Computed values

With r2SCANh, we obtain for Li2VO3 (space group Cc) a calculated band gap of 1.25 eV. With DFT (r2SCAN), we obtain for In substituting for Sn in Cu3Sn (space group P63/mmc) (1 in 6) a lattice parameter a of 5.512 Å, a c-axis lattice parameter of 4.262 Å, an avg. dopant–NN distance (12 neighbors) of 2.743 Å and a relative change in volume per atom of -0.128 %. As measured, bulk ZnO (P63mc) has a band gap of 3.2 eV (300 K). With r2SCANh+D4, we obtain for zinc oxide (10-10) (11.4 Å thick) a calculated min. direct gap of 2.123 eV. Calculations on rhombohedral PtFe (10-10) (space group #166) (6.3 Å thick) with DFT-PBE yield a magnetic moment per atom of 1.72 Bohr magnetons per atom. With MACE-MPA-0 (machine-learned potential), we obtain for WC-type tantalum nitride (11-20) (7.4 Å thick) a surface energy per unit area of 2.68 J/m^2. With MACE-MPA-0 (machine-learned potential), we obtain for rhombohedral CoPt2NiSi2 (11-20) (space group #160) (3.9 Å thick) a surface energy per unit area of 1.60 J/m^2. Calculations on a Sb_Zr center (site 2 of 2) in orthorhombic Zr3SiO8 (space group #65) (1 out of 6) with AM05 (remark: doubtful) yield a total spin magnetic moment of the cell of 0.258 μB and a largest on-site spin moment of 0.032 μB. Calculations on orthorhombic BaSiN2 (001) (space group #64) (3.8 Å thick) with DFT-PBE yield an ionization energy of 2.73 eV.